{"compound": "reaction Ir(MeCp)(cod)* → Ir(cod)* + (MeCp)* on Ir(211) precovered with 7.7 O per nm²", "system": "1.82 nm² cell, cod: 1,5-cyclooctadiene", "method": "rev-vdW-DF2", "stretched Ir-C bond length in the TS geometry (bond breaking) [Å]": 2.38, "ν‡ (magnitude of the imaginary frequency, fixed slab) [cm-1]": 62, "net Bader charge on the adsorbate in the activated complex [e]": 0.51, "ZPE difference between transition state and initial state [eV]": 0.00}